First-principles data

NaCa2AsO (P4/mmm) by GGA-PBEsol => V/N 19 A^3/atom
HfS2Se2Sn (Cm) by LDA (remark: doubtful: it includes the strain energy of another functional's geometry) => ΔHf -0.9 eV per atom
MgHg4S4Se (R3m), +1.6% biaxial strain in the (0001) plane by CHGNet 0.3.0 (machine-learned potential) => V/N 27 A^3/atom
PdSb2Sn (Cmmm) by r²SCAN (remark: without LO-TO splitting) => highest phonon wavenumber at q = 0 (without LO–TO splitting) 176 cm-1
La2S2Se (Immm) by PET-OMat-S+D3(BJ) (machine-learned potential) (remark: without LO-TO splitting) => highest phonon wavenumber at q = 0 (without LO–TO splitting) 269 cm-1
Cd2ZnS3 (P3m1) by HSE => calculated electronic band gap 2.3 eV
CrF3O3Rb3 (R3) by GGA-PBEsol => B0 33 GPa
Ba2CCl2N2 (C2/m) by PET-OMAD-S (machine-learned potential) (remark: without LO-TO splitting) => highest phonon wavenumber at q = 0 (without LO–TO splitting) 1974 cm-1